HSE06 hybrid DFT run on α-quartz SiO₂ (space group P3₂21), Fe interstitial (Feᵢ), N↑ − N↓ equivalent to 3 μB at q = +1 and 4 μB at q = 0, higher-lying local minimum at q = +1 (remark: from an extrapolated curve; such values missed their lab check) finished: relaxation energy in charge state 0, from the equilibrium geometry of charge state +1 = 2.63 eV
DD-r2SCAN run on monoclinic HfO₂, Si replacing Hf (Si_{Hf}), N↑ − N↓ equivalent to 0 μB at q = 0 and 1 μB at q = -1, higher-lying local minimum at q = 0 (remark: from an extrapolated curve; such values missed their lab check) finished: relaxation energy in charge state -1, from the equilibrium geometry of charge state 0 = 2.92 eV
HISS run on beta-Si₃N₄ (space group P6₃/m), N antisite on the Si site (N_{Si}), N↑ − N↓ equivalent to 1 μB at q = 0 and 0 μB at q = -1, higher-lying local minimum at q = 0 (remark: such values missed their lab check) finished: relaxation energy in charge state 0, from the equilibrium geometry of charge state -1 = 0.97 eV, Huang–Rhys factor for lattice relaxation after the charge-state change -1 → 0, evaluated in charge state 0 = 11, effective phonon energy ħΩ in charge state 0, along the 0/-1 configuration coordinate = 78 meV, relaxation energy in charge state -1, from the equilibrium geometry of charge state 0 = 1.02 eV, Huang–Rhys factor for lattice relaxation after the charge-state change 0 → -1, evaluated in charge state -1 = 11, effective phonon energy ħΩ in charge state -1, along the 0/-1 configuration coordinate = 87 meV
DD-r2SCAN run on wurtzite GaN (space group P6₃mc), Sb replacing Ga (Sb_{Ga}), net magnetization 0 μB (q = +2), 1 μB (q = +1) (remark: from an extrapolated curve; such values missed their lab check) finished: relaxation energy in charge state +1, from the equilibrium geometry of charge state +2 = 0.66 eV, Huang–Rhys factor for lattice relaxation after the charge-state change +2 → +1, evaluated in charge state +1 = 15
r2SCAN meta-GGA run on 4H-SiC, Cd replacing Si (Cd_{Si}), Si_h site, net magnetic moment 2 μB when the charge is 0 and 1 μB when it is -1 (remark: such values missed their lab check) finished: relaxation energy in charge state 0, from the equilibrium geometry of charge state -1 = 0.23 eV, Huang–Rhys factor for lattice relaxation after the charge-state change -1 → 0, evaluated in charge state 0 = 3.9, effective phonon energy ħΩ in charge state 0, along the 0/-1 configuration coordinate = 46 meV, relaxation energy in charge state -1, from the equilibrium geometry of charge state 0 = 0.24 eV, Huang–Rhys factor for lattice relaxation after the charge-state change 0 → -1, evaluated in charge state -1 = 3.6, effective phonon energy ħΩ in charge state -1, along the 0/-1 configuration coordinate = 52 meV
r2SCAN meta-GGA run on diamond cubic Si, Si vacancy next to B at a substitutional site (Vac_{Si}–B_{Si}), net magnetization 1 μB (q = 0), 2 μB (q = -1) (remark: the spin is unsure; such values missed their lab check) finished: relaxation energy in charge state 0, from the equilibrium geometry of charge state -1 = 0.13 eV, Huang–Rhys factor for lattice relaxation after the charge-state change -1 → 0, evaluated in charge state 0 = 10, effective phonon energy ħΩ in charge state 0, along the 0/-1 configuration coordinate = 13 meV, relaxation energy in charge state -1, from the equilibrium geometry of charge state 0 = 0.19 eV, Huang–Rhys factor for lattice relaxation after the charge-state change 0 → -1, evaluated in charge state -1 = 13, effective phonon energy ħΩ in charge state -1, along the 0/-1 configuration coordinate = 15 meV
DD-r2SCAN run on InGaZnO₄ (space group P2/m), O vacancy defect next to Mg replacing Zn (Vac_{O}–Mg_{Zn}), cation-ordered model, O sublattice site surrounded by 3 In + 1 Zn at 2.12 Å on average, spin moment 1 μB at charge +1 and 0 μB at charge 0, higher-energy local minimum at charge 0 (remark: one charge is never the lowest (negative U); the pair isn't bound at some charges; such values missed their lab check) finished: relaxation energy in charge state +1, from the equilibrium geometry of charge state 0 = 1.03 eV, Huang–Rhys factor for lattice relaxation after the charge-state change 0 → +1, evaluated in charge state +1 = 41, effective phonon energy ħΩ in charge state +1, along the +1/0 configuration coordinate = 21 meV, relaxation energy in charge state 0, from the equilibrium geometry of charge state +1 = 0.86 eV, Huang–Rhys factor for lattice relaxation after the charge-state change +1 → 0, evaluated in charge state 0 = 32, effective phonon energy ħΩ in charge state 0, along the +1/0 configuration coordinate = 21 meV
r2SCAN meta-GGA run on corundum (Al₂O₃), P replacing Al (P_{Al}), net magnetization 0 μB (q = 0), 1 μB (q = -1) (remark: from an extrapolated curve; such values missed their lab check) finished: relaxation energy in charge state -1, from the equilibrium geometry of charge state 0 = 3.39 eV, Huang–Rhys factor for lattice relaxation after the charge-state change 0 → -1, evaluated in charge state -1 = 70